DFT results

Crystal	Symmetry	System	Theory	Remark	²⁹Si principal hyperfine coupling constant (smallest in magnitude) [MHz]	Intermediate-magnitude principal value of the ²⁹Si hyperfine tensor [MHz]	Largest-magnitude principal value of the ²⁹Si hyperfine tensor [MHz]
4H-SiC	-	defect pair of a F-for-C substitution and a vanadium-for-Si substitution, 4H polytype, charge +1, spin 3/2, on the hexagonal site of C and the quasi-cubic site of Si, about C1 symmetry, nucleus: Si with 4 C at 1.85 to 1.89 Å, 3.16 Å from the atom with the most spin	HSE06	this charge is never the stable one; a state with opposed spins is lower; the ground state is unsure; the isotropic part lacks core polarization	-9.69	-9.95	-12.0
beta-Si3N4	P63/m, hexagonal	Ag-for-Si substitution, charge -1, spin 1, about Cs symmetry, nucleus: Si with 4 N at 1.69 to 1.74 Å, 3.19 Å from the atom with the most spin, mean of 2 alike	HSE06	the isotropic part lacks core polarization	4.87	7.17	7.47